CdClF [P4/nmm] by hybrid DFT (HSE06) → calculated Eg 3.82 eV
O₂Po [Fm3̄m] by DFT (r2SCAN) → position of the strongest Raman peak above 50 cm⁻¹ 465 cm^-1, dS/dΩ of the strongest Raman line with ω > 50 cm⁻¹ 34.2 10⁻⁹ per cm and steradian, differential Raman cross-section per unit volume summed over all non-LO lines above 50 cm⁻¹ 34.2 10⁻⁹ per cm and steradian, strongest-peak-to-total Raman area ratio A_peak/A_total 100 %, maximum phonon frequency ω_max at the Gamma point (no NAC) 465 cm^-1
Tl₂Cu₂ZrTe₄ (thallium copper zirconium telluride) [C2/m], (201̄) surface plane by r2SCAN+rVV10 → E_surf 0.32 J/m2
intermetallic YTiPd [P4/nmm] by DFT (r2SCAN) → ρ 6.18 g/cm^3, energy relative to competing phases 140 meV per atom, electronic DOS g(EF) 1.06 per eV per atom
NaCu₄Sb₂ (sodium copper antimonide) [R3̄m] by r2SCAN+rVV10, with independent particles → extinction coefficient k of the film at 248 nm 2.03, refractive index n of the film at 248 nm 1.75
intermetallic Fe₅GaAl₂ [I4/mmm] by DFT (r2SCAN) → volume per atom 12.5 A^3/atom
intermetallic MgZr₃Co₈ [R3m] by r2SCAN, for the best-conducting or the mean polarisation (remark: above a zero of ε1 at 0.58 eV that is too damped to count) → first plasmon energy Ep (best-conducting or mean polarisation) 15.99 eV
Al2Ir2O7 [I-4m2] by DFT (r2SCAN) → reflectance at a wavelength of 58.4 nm from time-dependent density functional theory 10.0 %, reflectance at a wavelength of 30.4 nm from time-dependent density functional theory 2 %, inverse absorption coefficient α⁻¹ at 58.4 nm from time-dependent density functional theory 7.1 nm, inverse absorption coefficient α⁻¹ at 30.4 nm from time-dependent density functional theory 13.4 nm